Computed values

Compound & Case & Functional & Remark & log10 of the barrier-crossing rate in s⁻¹ per vacant site from the gas phase at 400 °C and 1 Torr & log10 of the barrier-crossing rate in s⁻¹ per vacant site from the gas phase at 600 °C and 1 Torr & log10 of the barrier-crossing rate in s⁻¹ per vacant site from the gas phase at 800 °C and 1 Torr & log10 of the barrier-crossing rate in s⁻¹ per vacant site from the gas phase at 1000 °C and 1 Torr & log10(k/s⁻¹) from the adsorbed state at 400 °C & log10(k/s⁻¹) from the adsorbed state at 600 °C \\
\hline
H-terminated Si(110) & reaction GeH3SiH3(g) + H* → SiH3* + GeH4(g) (exchange with a surface group; the molecule's Si atom gives one of its own H atoms to the leaving group, and takes the surface's) at a surface Si atom, periodic cell with a 1.25 nm² cross section & transition-state theory on HSE06-D3(BJ)//r²SCAN+rVV10 & not checked against measurements & -9.8 & -6.8 & -5.0 & -3.6 & -1.9 & 1.4 \\